First-principles data

At the rev-vdW-DF2 on r2SCAN+rVV10 geometries level, one Xe atom in amorphous GeSe2 (at one cell's bottleneck, centred 2.04 Å from the nearest atom of the undisturbed glass, closest contact Xe to Se 3.29 Å) (remark: not checked against measurements; a learned potential made the glass; the top is approximate, as no saddle converged) shows a barrier to permeation (highest point of the easiest path through the glass, relative to the free gas) of 1.21 eV and a barrier to diffusion (highest point of the easiest path through the glass, relative to the lowest site) of 1.30 eV.

At the HSE06 ΔSCF on r2SCAN+rVV10 geometries level, an O atom (in a molecule with no bond to the surface; bonded to H and C; donating an H bond to O) of intact adsorbed hexafluoroacetylacetone (enol) on NH2/NH-terminated a-Si3N4 (4.3 NH2 nm⁻², 4.3 NH nm⁻²) (surface coverage 0.86 nm⁻²) (remark: not checked against measurements; one small patch, and a learned potential made the glass; the surface is metastable, as it has a lower form; at best metastable, as a reacted form is lower; less sure, as electrons probably drifted into a level that the hole pulls down; a charge-transfer final state, so the main line may lie higher) shows a core-level O 1s binding-energy shift (relative to O bonded to H and C in gaseous Hhfac) of -2.00 eV.

At the rev-vdW-DF2 level, the decomposition of surface-bound HCOOH to surface-bound HCOO and H on Rh(111) with 9.9 coadsorbed F atoms per nm² (supercell area of 1.01 nm²) (remark: the barrier may be too high, as the path starts above the reactants' lowest state) shows a O-H distance in the transition state (breaking bond) of 1.41 Å, a magnitude of the transition state's imaginary frequency (rigid slab) of 747 cm-1, a net Bader charge on the adsorbate in the transition state of -0.09 e and a zero-point correction to the forward barrier of -0.19 eV.

At the r²SCAN level, solute Re atoms in trigonal W2C (ditungsten carbide) [No. 162] (rich limits from the elemental reference phases or the onset of spontaneous vacancy formation, neglecting secondary compound phases) (remark: this method missed its lab check) shows an equilibrium activation energy of diffusion by W vacancies, from its most stable site (W-rich) of 3.92 eV and an equilibrium activation energy of diffusion by W vacancies, from its most stable site (C-rich) of 3.88 eV.

According to r2SCAN+rVV10, the removal of one surface atom as ZrF2(g) on initially bare ZrN(100) after substitution of 9.5 N per nm², each by 3 F (0.84 nm² supercell) (remark: not checked against measurements; a rebuilt layer, which a real surface needn't reach; an upper bound; its electronic state is in doubt) has a removal energy (at the easiest site found, with any ligands taken from the surface) of 4.80 eV.

According to RPBE//rev-vdW-DF2, the dissociation of SiHCl3* into SiCl3* and H* on the Si-terminated Mo3Si(110) surface precovered with 8.9 Si atoms/nm² (supercell area of 1.35 nm²) has an energy of the transition state relative to the gas-phase reactant of 1.12 eV.

According to RPBE//rev-vdW-DF2, the elementary step SiHCl3* → SiHCl2* + Cl* on the Si termination of NbSi2(10-12) at 6.5 nm⁻² Br precoverage (supercell area of 1.53 nm²) (remark: the surface itself rearranges; the layer rearranges into a higher form than its reference, and a lower one may exist) has a reverse activation barrier from the separately adsorbed products of 1.87 eV and an energy of the transition state relative to the gas-phase reactant of 3.92 eV.

At the r2SCAN ΔSCF on r2SCAN+rVV10 geometries level, a C atom (bonded to 2 H, N and C; one of 4 alike) of intact adsorbed Hf(NEtMe)4 on bare (111)-oriented iridium surface (surface coverage 0.63 nm⁻²) (remark: its lab check passed, but had no case like this; a charge-transfer final state, so the main line may lie higher) shows a core-level C 1s binding energy (from the Fermi level, calibrated to one measured line) of 285.49 eV.

At the PBEsol ΔSCF on r2SCAN+rVV10 geometries level, a Cl atom (in Cl3Ti; bonded to Ti, and to 2 W of the surface) of the adsorbed product of the step TiCl4 → TiCl3* + Cl* on W(110)-(2×1) with 0.5 ML of O in threefold hollow sites (surface coverage 0.88 nm⁻²) (remark: its lab check passed, but had no case like this; the product may have lower forms) shows a core-level Cl 2p3/2 binding energy (from the Fermi level, calibrated to one measured line) of 198.93 eV.

At the LAK with a full core hole on r2SCAN geometries level, an O atom (neighbours Ga at 1.83 Å (which has 4 O), Zn at 1.89 Å (4 O), In at 2.08 Å (5 O)) in a-In–Ga–Zn–O with cation ratio In:Ga:Zn = 1:2:1 (sample 6, generated by quenching, no defect introduced, smeared by 1 eV, energy axis anchored to the peak position measured for ZnO) (remark: such values missed their lab check; a learned potential made the glass) shows an onset of the O K-edge absorption (where the cross-section reaches 0.25 Mb) of 531.93 eV, a centroid of the O K-edge absorption (over 528 to 548 eV) of 538.42 eV and a peak energy of the O K-edge absorption (the only peak) of 536.4 eV.

According to r2SCAN ΔSCF on r2SCAN+rVV10 geometries, a C atom (bonded to H and 2 C, and to Ge of the surface; one of 2 alike) of intact adsorbed benzene on bare (100)-oriented germanium surface with asymmetric dimers in a primitive (2×2) pattern (surface coverage 0.78 nm⁻²) (remark: not checked against measurements) has a core-level C 1s binding-energy shift (relative to C bonded to H and 2 C in gaseous C6H6) of -1.30 eV, an initial-state part of the C 1s shift (relative to C bonded to H and 2 C in gaseous C6H6) of 0.97 eV and a final-state (screening) part of the C 1s shift (relative to C bonded to H and 2 C in gaseous C6H6) of -2.27 eV.

According to HSE06, an I_As center in cubic ordered AlSb0.125As0.875 [No. 216] (ordered alloy, 4b site with 4 Al nearest neighbors at an average distance of 2.48 Å, chemical potentials set to those of the pure elements) (remark: not checked against measurements) has a formation energy with Fermi level in mid gap of 1.93 eV, a most stable charge with Fermi level in mid gap of 2 e, a formation energy with Fermi level at valence band top (charge +2) of 0.27 eV, a formation energy with Fermi level at valence band top (charge +1) of 1.59 eV and a formation energy with Fermi level at valence band top (charge 0) of 3.05 eV.

According to PBE0-D3(BJ) on r2SCAN+rVV10 geometries, one triplet O2 molecule in amorphous MgAl2O4 (at one cell's lowest site, centred 2.47 Å from the nearest atom of the undisturbed glass, closest contact O to Al 2.32 Å) (remark: not checked against measurements; a learned potential made the glass; the search can miss sites where the gas takes an electron or reacts; the gas is partly an ion, which semilocal DFT favours) has a solution energy (from the free gas, negative if bound) of 1.63 eV.

According to r2SCAN on HSE06 geometries, a nearest-neighbor V_Al–N_O pair in θ-alumina [No. 12] (charge 0, spin 1, on the Al site with 4 O at a mean 1.77 Å and the O site with 3 Al at a mean 1.83 Å, about Cs symmetry, nucleus: N with 1 O at 1.27 Å and 1 Al at 2.30 Å, part of the defect and with the most spin) (remark: in a test radical the isotropic part was over 25% off the all-electron value) has an isotropic ¹⁴N hyperfine coupling a of 52.6 MHz and an axial ¹⁴N hyperfine coupling b (A∥ = a + 2b) of -21.0 MHz.

At the LAK on r2SCAN geometries level, a Ga atom (bonded to 4 O; 3.12 Å from the defect) at interstitial H (charge -1; as H on metal; nearest metals In at 1.9 Å, Ga at 1.9 Å, Zn at 2.0 Å, Ga at 3.1 Å and Ga at 3.3 Å) in a-In–Ga–Zn–O with cation ratio In:Ga:Zn = 1:3:2 (remark: such values missed their lab check; a learned potential made the glass; usually not the lowest form at this charge) shows a quadrupole coupling C_Q of ⁷¹Ga of 15.4 MHz.

At the HSE06 ΔSCF on r2SCAN+rVV10 geometries level, a C atom (bonded to 3 H and N; one of 6 alike) of intact adsorbed Al(NMe2)3 on monoclinic HfO2(-111) hydroxylated to 2.3 bridged and 2.3 terminal OH groups/nm² (surface coverage 0.76 nm⁻²) (remark: its lab check passed, but had no case like this) shows a core-level C 1s binding energy (from the vacuum level of the adsorbate-free surface, calibrated to one measured line) of 289.74 eV.

At the r2SCAN on HSE06 geometries level, a nearest-neighbor La_Hf–C_O pair in ordered Hf0.5Zr0.5O2 [No. 7] (polar orthorhombic phase, Hf and Zr in alternate (001) planes, charge 0, spin 1/2, on the O site with 2 Hf and 2 Zr at a mean 2.19 Å, about C1 symmetry, nucleus: Hf with 6 O at 2.00 to 2.30 Å and 1 C at 2.17 Å, 2.17 Å from the atom with the most spin) (remark: this charge is never the stable one; the isotropic part lacks core polarization) shows an isotropic ¹⁷⁷Hf hyperfine coupling a of 0.16 MHz and an axial ¹⁷⁷Hf hyperfine coupling b (A∥ = a + 2b) of 1.97 MHz.

At the G0W0@ωB97X-D3(BJ)//ωB97X-D3(BJ) level, gaseous GeH3(OSiMe3) (name: (trimethylsiloxy)germane) shows a binding energy of occupied level 7 (counted from the highest, with levels of like energy grouped) of 14.0 eV, a binding energy of occupied level 8 (counted from the highest, with levels of like energy grouped) of 14.5 eV, a binding energy of occupied level 9 (counted from the highest, with levels of like energy grouped) of 14.7 eV, a binding energy of occupied level 10 (counted from the highest, with levels of like energy grouped) of 16.0 eV and a binding energy of occupied level 11 (counted from the highest, with levels of like energy grouped) of 19.0 eV.

According to LAK on r2SCAN+rVV10 geometries, 2H-MoTe2:S (P63/mmc, 6.25% Te-site substitution, [S] = 1.6×10²¹ cm⁻³) (bulk layered material, ordered neutral dopants, lattice constants fixed at pristine r2SCAN+rVV10 values, SOC neglected) (remark: not checked against measurements) has a number of free carriers per dopant in the host's bands of 0.00.

At the HSE06 on r2SCAN geometries level, an O atom (bonded to 1 In and 2 Ga; 3.15 Å from the defect) at interstitial H (charge +1; as a hydroxyl; nearest metals Ga at 2.4 Å, Ga at 2.5 Å, In at 2.5 Å, Ga at 2.6 Å and In at 2.8 Å) in amorphous In-Ga-O with In:Ga = 1:2 (remark: such values missed their lab check; a learned potential made the glass) shows a quadrupole coupling C_Q of ¹⁷O of 5.93 MHz.

According to HSE06 on r2SCAN geometries, a Zn atom (bonded to 4 O; 3.73 Å from the defect) at interstitial H (charge +1; as a hydroxyl; nearest metals Ga at 2.4 Å, Zn at 2.6 Å, In at 2.7 Å, Ga at 3.2 Å and Zn at 3.3 Å) in low-density a-InGaZnO4 (ρ = 4.75 g/cm³) (remark: such values missed their lab check; a learned potential made the glass; includes a lasting rearrangement of the glass) has a quadrupole coupling C_Q of ⁶⁷Zn of -14.4 MHz.

At the r2SCAN with a full core hole level, an O atom (neighbours In at 2.01 Å (which has 4 O), In at 2.07 Å (6 O), In at 2.10 Å (6 O)) in amorphous In-Zn-O with In:Zn = 1:1 (sample 7, generated by quenching, no defect introduced, smeared by 1 eV, energy axis anchored to the peak position measured for ZnO) (remark: such values missed their lab check; a learned potential made the glass) shows an onset of the O K-edge absorption (where the cross-section reaches 0.25 Mb) of 531.36 eV, a centroid of the O K-edge absorption (over 528 to 548 eV) of 538.24 eV, a peak energy of the O K-edge absorption (1st of 4 peaks) of 533.7 eV, a peak energy of the O K-edge absorption (2nd of 4 peaks) of 537.0 eV, a peak energy of the O K-edge absorption (3rd of 4 peaks) of 538.9 eV and a peak energy of the O K-edge absorption (4th of 4 peaks) of 544.3 eV.

At the r2SCAN+rVV10 level, a C atom (in C9H17N2Zr; bonded to 3 H and N; C-N 1.47 Å; one of 2 alike) of the adsorbed product of the step O-H* + ZrCp(NMe2)3 → O-Zr(C5H5)(NMe2)2* + HNMe2 on hydroxylated (001) surface of monoclinic ZrO2 with 7.5 bridging OH groups per nm² (surface coverage 0.93 nm⁻²) (remark: the product may have lower forms) shows a shortest bond length C-H of 1.09 Å, a longest bond length C-H of 1.10 Å and a height above the adsorbate-free surface's top heavy atom of 2.4 Å.

According to optB86b-vdW on r2SCAN geometries, nickel diffusing by the vacancy mechanism in cubic RhAl (rhodium aluminide) [No. 221] (substitutional on the Rh site, paired with V_Rh) (remark: not checked against measurements) has a solute-vacancy binding energy (positive if they attract) of 0.12 eV.

According to rev-vdW-DF2, SiH3 on Cl-precovered Mo(321) (7.2 Cl/nm²) (supercell area of 1.11 nm²) has a net Bader charge on the adsorbate of -0.42 e, a work function change on adsorption of -0.03 eV and a highest harmonic wavenumber of the adsorbate of 2138 cm-1.

According to r2SCAN+rVV10, the wurtzite polymorph of Zn0.67Mg0.33O with S substituting for 8.33 of every 100 anions (fully relaxed, one Zn32Mg16O44S4 SQS, uniform switching through the layered hexagonal (P6_3/mmc) structure) (remark: this method missed its lab check; real films switch at far lower fields) has an intrinsic coercive field from the path's steepest slope (forward) of 15.4 MV/cm and an intrinsic coercive field from the path's steepest slope (backward) of 14.4 MV/cm.

At the HISS level, W on Ga's site with added H near the interface of amorphous HfO2 on amorphous InGaZnO4 (6.1 Å into the amorphous InGaZnO4 from interface 1) (remark: one site in one model; includes a wider rearrangement of the stack; an unsure charge correction; not checked against measurements) shows a passivation reaction energy (negative if exothermic) exchanging atoms with H2 molecules (Fermi level at mid-gap of amorphous InGaZnO4) of -2.10 eV.

At the PBEsol + Kubo-Greenwood level, random substitution of titanium by molybdenum in orthorhombic TiSi2 (titanium disilicide) [No. 70] (36% of Ti sites, equivalent to 11.9 per 100 total lattice sites, no thermal vibrations, isotropic average) shows a residual resistivity of 106 μΩ cm and a residual resistivity per defect concentration of 8.9 μΩ cm per % of sites.

According to r2SCAN ΔSCF, an O atom (of a hydroxyl; neighbours Ga at 1.88 Å (which has 4 O), In at 2.15 Å (6 O); H at 0.988 Å; 0.99 Å from the defect) at interstitial H (charge +1; as a hydroxyl; nearest metals Ga at 2.4 Å, In at 2.5 Å, Ga at 2.5 Å, Ga at 2.8 Å and Ga at 3.0 Å) in amorphous In-Ga-Zn oxide (In:Ga:Zn = 2:3:1) (remark: a learned potential made the glass; includes a lasting rearrangement of the glass; without the cell's charged background, about 0.2 eV higher per unit of positive charge) has a core-level O 1s binding-energy shift (relative to its element's mean in the defect-free film) of 1.64 eV.

According to PBE0-D3(BJ)//ωB97X-D3(BJ), the gas-phase conversion of Al(C2H5)F2 to AlF3 via protonolysis by HF with release of C2H6 has a reaction enthalpy at 298 K of -161.2 kJ/mol.

According to r2SCAN molecular dynamics, one impact of a neutral 15 eV Ar atom on p(2×2)-reconstructed Si(100) (initially bare, buckled dimers) after an uptake of 13.5 F atoms nm⁻² (normal incidence, b(F) = 0.72 Å and b(Si) = 1.81 Å, with F 1.0 Å above and Si 0.2 Å below the top, T_s = 0 K) (remark: not checked against measurements; one trajectory, not a mean) has a kinetic energy of the reflected Ar of 0.95 eV, a share of its energy that the reflected Ar keeps of 6.3 %, an exit angle of the reflected Ar (from the normal) of 51 degrees and a scattering angle of the reflected Ar (from its incident direction) of 129 degrees.

At the r2SCAN on r2SCAN+rVV10 geometries level, the reaction Si-O + CH3OH → Si-OCH3 + H-O of one molecule with one Si-O bond in organosilicate glass (SiCOH) with CH3/Si = 1 (Si22C22O33H66 model) (a single 1.63 Å bond, picked for its low TS energy, between the attacked Si (bound to 3 O, 1 C) and the leaving O (bound to 2 Si, bond angle 132°)) (remark: not checked against measurements; the glass is a bond-switching model) shows an energy of the molecule beside the bond before it reacts (relative to the free gas and the empty glass) of -0.24 eV.